Calculated properties

At the PBE0-D3(BJ) level, the gas-phase reaction CrO2Br2 → CrO2Br + Br shows a length of the Cr-Br bond to the dissociating ligand before dissociation of 2.249 angstrom, a total Mayer-Wiberg bond order to the leaving ligand of 0.90, a compliance-based force constant of the bond that breaks of 237 N/m, a Bader charge of the leaving ligand in the reactant of -0.35 e and an electronic dissociation energy to unrelaxed fragments of 266 kJ mol⁻¹.